DFT results

| Formula | Space group | System | Method | Result |
|---|---|---|---|---|
| D03 Mg3La | - | - | WC | mean density of states in a window of roughly ±0.2 eV centred on EF 0.518 states/eV per atom; average band velocity magnitude at EF 5.395 10⁵ m/s |
| NbTe2 | - | sheet | PBE | mean density of states in a window of roughly ±0.2 eV centred on EF 1.053 states/eV per atom; average two-dimensional elastic modulus E2D 53.86 N/m |
| ZrTaGe2 | Pmm2 | -0.8% uniaxial strain along [010] | r2SCAN | mean density of states in a window of roughly ±0.2 eV centred on EF 0.418 states/eV per atom |
| trigonal TiMoSeS | P3m1, trigonal | [11-20] axis strained by +1.5%, remaining dimensions unchanged | PBEsol | mean density of states in a window of roughly ±0.2 eV centred on EF 0.721 states/eV per atom; average band velocity magnitude at EF 3.690 10⁵ m/s; energy relative to the unstrained structure 2.328 meV atom⁻¹; uniaxial stress σ (positive in tension) 3.437 GPa |